DFT results

C-type Y2O3, Ca_Y defect, charge 0, spin 1/2, on the Y site with 6 O at a mean 2.28 Å, about C1 symmetry, nucleus: O with 4 Y at 2.22 to 2.37 Å, 2.99 Å from the atom with the most spin; DD-PBE0 on HSE06 geometries (remark: a lower, rearranged state exists); isotropic ¹⁷O HFCC -6.20 MHz; ¹⁷O anisotropic hfi parameter (A∥ − a)/2 -6.10 MHz; ¹⁷O quadrupole coupling constant 0.96 MHz; Voronoi atomic spin population ρ 0.033 electrons
H-Ge(111) surface with each top Ge atom singly terminated, etch step (*Ge)GeH2Cl → *GeCl + GeH2(g) (GeH2 leaving), simulation cell of 1.25 nm²; rev-vdW-DF2//r2SCAN+rVV10 (remark: r2SCAN+rVV10 missed its lab check on desorption); energy change on reaction to the separated products 2.04 eV
InGaZnO4 (P2/m, no. 10), V_O–V_O complex, Ga and Zn ordered in rows, charge +1, spin 1/2, on the O site with 3 In and 1 Zn at a mean 2.12 Å and the O site with 3 In and 1 Zn at a mean 2.12 Å, about C2h symmetry, nucleus: O with 1 Ga at 1.95 Å and 3 In at 2.18 to 2.26 Å, 2.18 Å from the atom with the most spin, mean of 4 alike; HSE06 hybrid DFT (remark: this charge is never the stable one); atomic p spin population ρ_p (PAW sphere) 0.018 electrons
In-Zn-O in the amorphous phase (In:Zn at. ratio 1:5), O atom (bonded to 1 In and 3 Zn; 2.92 Å from the defect) at an O vacancy holding two H (charge 0; as two H on metals; the missing O was bonded to 2 In and 2 Zn; nearest metals Zn at 1.9 Å, In at 2.2 Å, In at 2.5 Å, Zn at 2.7 Å and Zn at 3.6 Å); HSE06 on r2SCAN geometries (remark: such values missed their lab check; a learned potential made the glass); ¹⁷O quadrupolar coupling constant C_Q 2.05 MHz
α-cristobalite SiO2(101) with 4.9 single silanols per nm², reaction O-GaMe2* + AcOH → O-GaMe(OAc)* + CH4 (co-reactant's ligand exchange; following O-H* + GaMe3 → O-GaMe2* + CH4; the grafted Ga is bonded to one O and one OH of the surface), 1.63 nm² cell; transition-state theory on RPBE//r2SCAN+rVV10 (remark: r2SCAN+rVV10 missed its lab check on barriers); lg(r/s⁻¹) per vacant site for reaction from the gas phase at 100 °C and 1 Torr -4.3; lg(r/s⁻¹) per vacant site for reaction from the gas phase at 200 °C and 1 Torr -3.4; lg(r/s⁻¹) per vacant site for reaction from the gas phase at 300 °C and 1 Torr -2.7; lg(r/s⁻¹) per vacant site for reaction from the gas phase at 400 °C and 1 Torr -2.2; base-10 log of the elementary-step rate constant, in s⁻¹, from the adsorbed initial state at 100 °C 3.0; base-10 log of the elementary-step rate constant, in s⁻¹, from the adsorbed initial state at 200 °C 5.0
bare TiN(111), ending in Ti, recoil ejection of N from the surface, kick along the outward normal to the N atom, which has 6 N-Ti bonds to the surface and lies 1.14 Å below the highest atom, 0.93 nm² cell at 0 K, one trajectory after a recoil of 9.892 eV; r2SCAN molecular dynamics; local moment μ_N (within atomic spheres, t = 38.97 fs) 1.37 Bohr magnetons; local moment μ_N (within atomic spheres, t = 47.83 fs) 1.61 Bohr magnetons; local moment μ_N (within atomic spheres, t = 61.23 fs) 1.78 Bohr magnetons; local moment μ_N (within atomic spheres, t = 77.44 fs) 1.87 Bohr magnetons
perovskite SrZrO3 with 1 V_Sr + 1 V_O per 8 f.u., min-energy config. found, stress = 0, SG Pm, axes a_pc ≤ b_pc ≤ c_pc; DFT-LDA (remark: not checked against measurements); cell length a 4.041 angstrom; length of lattice vector b 4.059 angstrom; c 4.075 angstrom; cell volume per formula unit 66.85 Å^3; ⟨B–X–B⟩ angle (B = octahedral cation, X = bridging anion) 156.4 degrees; maximum lattice angle deviation from 90° 0.7 degrees
alpha-Al2O3 (R-3c), interstitial Ni, neutral, 1e20 defects/cm³; r2SCAN + T-matrix and Boltzmann transport (remark: this method missed its lab check); average inverse phonon lifetime due to defects at 2 THz 59 ns⁻¹; average inverse phonon lifetime due to defects at 3 THz 20 ns⁻¹; average inverse phonon lifetime due to defects at 4 THz 190 ns⁻¹; average inverse phonon lifetime due to defects at 6 THz 160 ns⁻¹; average inverse phonon lifetime due to defects at 8 THz 150 ns⁻¹; average inverse phonon lifetime due to defects at 12 THz 170 ns⁻¹
wurtzite AlN (P63mc), interstitial Al, net spin 1 μB at charge 0 and 0 μB at charge -1, in a metastable form at charge 0; DD-r2SCAN; (0/-) charge transition level above the VBM 5.64 eV; (0/-) charge transition level below the CBM 1.01 eV
(-111)-oriented monoclinic HfO2 after surface hydroxylation (2.3 × 10¹⁴ terminal and 2.3 × 10¹⁴ bridging OH groups/cm²), surface O atom (bonded to 2 Hf, and to C of the adsorbate; 0.8 Å below the adsorbate-free surface's top heavy atom) beside intact adsorbed C2H2, 0.76 nm⁻² coverage; HSE06 ΔSCF on r2SCAN+rVV10 geometries (remark: its lab check passed, but had no case like this; a bond of the surface opens); O 1s core-level binding energy (CLBE, from the surface's pre-adsorption vacuum level, aligned to one measured peak) 536.71 eV; O 1s CLS relative to the substrate component 1.52 eV
reaction Ru(dmpd)2* → Ru(CH3C(CH)CHC(CH2)CH3)(dmpd)* + H* on Ru(0001) precovered with 10.1 H per nm², 1.59 nm² cell, dmpd: 2,4-dimethylpentadienyl; RPBE//rev-vdW-DF2 (remark: the search may have missed a lower arrangement of the layer); transition-state energy relative to that on the clean surface, both referenced to the gas phase 0.40 eV
Ga-Zn-O in the amorphous phase (Ga:Zn at. ratio 1:1), O atom (bonded to 2 Ga and 2 Zn; 2.79 Å from the defect) at interstitial H (charge -1; as H on metal; nearest metals Ga at 1.6 Å, Ga at 2.5 Å, Zn at 2.7 Å, Ga at 2.8 Å and Zn at 3.0 Å); r2SCAN meta-GGA (remark: not checked against measurements; a learned potential made the glass; usually not the lowest form at this charge; includes a lasting rearrangement of the glass; without the cell's charged background, about 0.2 eV higher per unit of positive charge; with the core hole its sign may differ); initial-state oxygen 1s core-electron binding energy minus its mean value in the film without defects 0.27 eV; initial-state O 1s core-level shift (CLS) from the same atom's binding energy in the pristine structure 0.26 eV
(10-10)-oriented β-phase Si3N4 with 3 Br in place of each of 1.5 N atoms per nm² of its originally bare surface, surface area of 1.32 nm² per cell; r2SCAN+rVV10 (remark: a rebuilt layer, which a real surface needn't reach); mean QTAIM (Bader) atomic charge in the starting surface, surface Si subsequently bonded to 1 added Br 3.12 e; post-modification mean Bader charge of surface Si bound to 1 added Br 3.10 e; mean d(Si–N) of intact back bonds, pre-modification, surface Si receiving 1 added Br 1.688 angstrom; mean bond distance from surface Si carrying 1 added Br to its back-bonded N neighbours, intact bonds, after modification 1.734 angstrom
wz-CdS (P6_3mc) with 2.78% I substitution on the S sublattice, 5.5×10²⁰ cm⁻³, ordered neutral dopants, r2SCAN+rVV10 lattice parameters of the pristine host, spin-orbit coupling neglected; r2SCAN meta-GGA (remark: not checked against measurements); E_F relative to the CB edge (undoped host, rigid bands, equal number of added electrons) 0.946 eV; DOS at the Fermi level in the rigid-band approximation (undoped host, same electron density) 1.3e+21 per eV per cm³
Sc(N(CH3)2)3(g) + OH(g) → Sc(CH3NCH2)(N(CH3)2)2(g) + H2O(g); ωB97X-D3(BJ); S(TS) − S(separated reactants) at 298 K and 1 bar on the doublet spin surface -134.6 J/(mol K); ZPE(TS) − ΣZPE(isolated reactants) for the doublet path -3.7 kJ/mol
4H-SiC (P63mc, no. 186), Sc_Si–Al_Si complex, ground-state configuration in each charge state; HSE06 hybrid DFT (remark: the spin is unsure; not checked against measurements); (0/-) charge transition level above the VBM 0.35 eV; pressure coefficient of the (0/-1) transition level relative to the valence band maximum 3 meV/GPa; shift per unit pressure of the (0/-1) trap depth measured from the conduction band edge, E_C − E_T -1 meV/GPa
isolated Si adatom on an h-BN monolayer; HSE06//r2SCAN+rVV10 (remark: the same calculation in r2SCAN+rVV10 missed its lab check on barriers); hopping barrier along the easiest diffusion direction 0.404 eV
ZnO, V_Zn–S_O complex, charge -2, Cs symmetry, local vibrational mode: the 4th highest of 4 found about its light atoms, in a phonon gap; r2SCAN meta-GGA; fraction of the mode's kinetic energy on a nearby Zn atom (4th largest contribution among 4 such atoms) 0.06; kinetic energy fraction of the mode localized on a Zn neighbor at 2.23 Å from the defect S 0.04; kinetic energy fraction of the mode localized on a Zn neighbor at 2.24 Å from the defect S 0.03
lone Mo adatom on stepped Re(0001) at the B step (triangular microfacet); transition-state theory on r2SCAN+rVV10 (remark: this method missed its lab check on barriers); hopping rate per path for step descent at 25 °C 2.2e-12 s⁻¹; hopping rate per path for step descent at 100 °C 1.7e-07 s⁻¹; hopping rate per path for step descent at 250 °C 0.060 s⁻¹; hopping rate per path for step descent at 400 °C 73 s⁻¹
2H-MoS2 (P63/mmc), Cl on S's site next to O on S's site, 2H polytype, at the measured lattice, charge 0, Cs symmetry, local vibrational mode: the 2nd highest of 3; DFT (PBEsol); mode frequency (harmonic) 500 cm^-1
In-Ga-O in the amorphous phase (In:Ga at. ratio 1:2), O atom (neighbours Ga at 1.87 Å (which has 5 O), Ga at 2.06 Å (5 O), In at 2.24 Å (5 O), In at 2.51 Å (6 O)), no defects, quench #5; HSE06 ΔSCF on r2SCAN geometries (remark: not checked against measurements; a learned potential made the glass); core-electron binding energy shift ΔCEBE of O 1s from the O mean in the defect-free film -0.26 eV
diffusion of the interstitial H along the Σ7 (321)[-111] symmetric tilt grain boundary in CsCl-type NiAl; r2SCAN meta-GGA (remark: not checked against measurements); ΔE_seg (reference: same defect in bulk NiAl, negative = segregation favored) -0.54 eV
free-standing (010) slab of polar orthorhombic (Pca21) Hf0.5Zr0.5O2 with 6 cation layers, c as the polar axis, Hf layers alternating with Zr layers, each surface carrying 1 adsorbed HF per 27 Å²; r2SCAN+rVV10 (remark: not checked against measurements); longitudinal surface stress along the 5.06 Å edge of the surface cell (negative if compressive) -2.52 N/m; surface stress component perpendicular to the 5.06 Å axis (positive in tension) 0.72 N/m; abs. shear surface stress (along the 5.06 Å cell axis) 0.16 N/m
a shorted capacitor of polar (Pca21) ZrO2 (111) between Ru(0001) electrodes, 6 cation planes thick, hcp Ru strained to fit the film, abrupt single-domain model, polarization counted from cubic fluorite, with 1 O added for each outermost cation at its top interface, polarized toward the top interface, at the interface that the polarization points away from; r2SCAN+rVV10 (remark: not checked against measurements); areal density of contacts between oxygen in the film and ruthenium in the electrode 10.9 per nm²; shortest O(film)–Ru(electrode) distance 1.98 angstrom; interatomic distance averaged over O(film)···Ru(electrode) contacts 2.17 angstrom; areal density of contacts between zirconium in the film and ruthenium in the electrode 30.6 per nm²; shortest Zr(film)–Ru(electrode) distance 2.97 angstrom; interatomic distance averaged over Zr(film)···Ru(electrode) contacts 3.42 angstrom